tetragonal Ti$_{2}$IrRhSb$_{2}$ in P$\bar{4}$m2, No. 115 by DFT-LDA -> ΔE$_{mix}$ vs. F$\bar{4}$3m TiRhSb and F$\bar{4}$3m TiIrSb -0.050 meV atom⁻¹